Simulation summary

Within GFN1-xTB (tight binding), SC16 GaAs in Pa-3, no. 205 is found to have an incompressibility of 54 GPa. As measured, GaAs (cubic, F-43m) has a bulk modulus of 75 GPa.
ZrHfCu in I4mm, no. 107 was studied in PET-OMat-S (machine-learned potential), where its incompressibility equals 106 GPa.
Within PET-OMat-S (machine-learned potential), V11Cr in Cmmm is found to have an E_form of -0.01 eV per atom.
Within sX-LDA, TiMo2TaSi4 in Pmm2 is found to have a calculated Eg of 0.00 eV.
CdHgOTe in P-4, no. 81 (+1.5% biaxial strain in the (001) plane) was studied in r2SCAN meta-GGA, where its calculated Eg equals 0.00 eV.
Within HSE06+BSE, K2LaYO4 in P2/m is found to have a R(589 nm) of 9.985 % and an index of refraction n for 589 nm light of 1.924.
K2Cd2STeSe in Cm (+0.75% biaxial strain in the (001) plane) was studied in CHGNet 0.3.0 (machine-learned potential), where its cell volume per atom equals 33.7 Å3/atom.
Within rev-vdW-DF2, β-O in R-3m (at 1.5 GPa) is found to have a total magnetic moment per atom of 1.00 μB/atom.